compound & space group & case & theory & remark & result \\
\hline
GaAlNAs & P222$_1$, orthorhombic & (010) plane strained biaxially by +1% & rSCAN & doubtful: the average over energy may be far from the value at the Fermi level itself, and can even change the other way & near-Fermi-level density of states (DOS, window half-width ≈ 0.2 eV) 0.142 states/eV per atom \\
intermetallic RuAl & P4mm, tetragonal & at the lattice parameters of AgAl & HSEsol+SOC & doubtful: a control may not isolate what it is meant to, or may not be quite as described & near-Fermi-level density of states (DOS, window half-width ≈ 0.2 eV) 0.501 states/eV per atom \\
ScAuAg2 & P4mm & - & HSE06 & - & near-Fermi-level density of states (DOS, window half-width ≈ 0.2 eV) 0.345 states/eV per atom; mean Fermi velocity ⟨v$_F$⟩ 7.109 10⁵ m/s \\
molybdenum phosphide (Mo$_2$P$_3$) & P$\bar{6}$m2, hexagonal & (0001) plane strained biaxially by +0.75% & revTPSS & - & near-Fermi-level density of states (DOS, window half-width ≈ 0.2 eV) 0.232 states/eV per atom; strain energy 1.357 meV/atom; mean in-plane stress σ$_∥$ (positive = tensile) 1.918 GPa \\
intermetallic BaInGa$_3$ & I$\bar{4}$m2, tetragonal & (001) plane strained biaxially by +3%, remaining dimensions unchanged & PBEsol & - & near-Fermi-level density of states (DOS, window half-width ≈ 0.2 eV) 0.288 states/eV per atom; strain energy 12.83 meV/atom; mean in-plane stress σ$_∥$ (positive = tensile) 2.744 GPa \\
HfCuGa2 & P4/mmm & on the lattice of TaCuGa2 & HSE06 & - & near-Fermi-level density of states (DOS, window half-width ≈ 0.2 eV) 0.224 states/eV per atom; mean Fermi velocity ⟨v$_F$⟩ 8.909 10⁵ m/s \\
BaCuPF & P4/nmm & - & LDA & - & near-Fermi-level density of states (DOS, window half-width ≈ 0.2 eV) 0.342 states/eV per atom \\
Ga$_5$N$_2$P$_2$As & R3m, rhombohedral & at the lattice parameters of Al$_5$N$_2$P$_2$As & HSE06 & - & near-Fermi-level density of states (DOS, window half-width ≈ 0.2 eV) 0.041 states/eV per atom \\
Zr$_2$SiP$_3$ & P$\bar{4}$m2, tetragonal & - & r2SCAN & - & near-Fermi-level density of states (DOS, window half-width ≈ 0.2 eV) 0.265 states/eV per atom; Drude plasma energy ħω_p averaged over directions 4.135 eV; ab-plane unscreened plasma frequency 4.894 eV; c-axis unscreened plasma energy 1.845 eV; ρ$_{0λ}$ averaged over transport directions 19.96 10⁻¹⁶ Ω m²; bulk resistivity × MFP, basal plane 14.61 10⁻¹⁶ Ω m² \\
intermetallic HfZrNi$_4$Al$_2$ & P$\bar{6}$m2, hexagonal & - & r2SCAN & - & near-Fermi-level density of states (DOS, window half-width ≈ 0.2 eV) 0.628 states/eV per atom \\
zirconium gold arsenide (Zr$_2$AuAs$_4$) & P$\bar{4}$m2, tetragonal & at the lattice parameters of Zr$_2$CuAs$_4$ & HSE06 & - & near-Fermi-level density of states (DOS, window half-width ≈ 0.2 eV) 0.178 states/eV per atom \\
SrTi2Ir3 & P4/mmm & - & HSE06 & - & near-Fermi-level density of states (DOS, window half-width ≈ 0.2 eV) 0.480 states/eV per atom; G$_H$ 74.62 GPa; Young's modulus (Voigt–Reuss–Hill average) 192.7 GPa; elastic tensor component C$_{11}$ 269.4 GPa; elastic tensor component C$_{12}$ 79.83 GPa; elastic tensor component C$_{13}$ 99.30 GPa \\
intermetallic Au$_3$Zn$_2$Al & Cmmm, orthorhombic & under 10 GPa pressure & LDA & - & near-Fermi-level density of states (DOS, window half-width ≈ 0.2 eV) 0.207 states/eV per atom \\
intermetallic Sc$_2$IrAg & Fm$\bar{3}$m, cubic & - & r2SCAN & - & near-Fermi-level density of states (DOS, window half-width ≈ 0.2 eV) 0.552 states/eV per atom; mean Fermi velocity ⟨v$_F$⟩ 5.068 10⁵ m/s; Drude plasma energy ħω_p averaged over directions 4.580 eV; ρ$_{0λ}$ averaged over transport directions 12.96 10⁻¹⁶ Ω m² \\
Ta$_4$BN & I$\bar{4}$m2, tetragonal & - & r2SCAN+rVV10 & - & near-Fermi-level density of states (DOS, window half-width ≈ 0.2 eV) 0.623 states/eV per atom \\
intermetallic Rh$_4$NiAu & P4/mmm, tetragonal & - & WC & - & near-Fermi-level density of states (DOS, window half-width ≈ 0.2 eV) 1.663 states/eV per atom \\